DFT results

Crystal  Space group  Theory  Result
β-mercury peroxide  -  r2SCAN+rVV10  EFG tensor eigenvalue V_zz for O 26.7 ×10²¹ V/m²; quadrupole asymmetry parameter for oxygen 0.58; absolute value of the nuclear quadrupole coupling constant of oxygen 16.5 MHz; max. NQR freq. (O) 4.68 MHz
MoIr  P4/mmm  r2SCAN  4d-projected electron count per Mo site in the occupied bands 5.2; molybdenum 4d band centre (filled states only, Fermi level at zero) -3.06 eV; 5d-projected electron count per Ir site in the occupied bands 7.8; iridium 5d band centre (filled states only, Fermi level at zero) -3.58 eV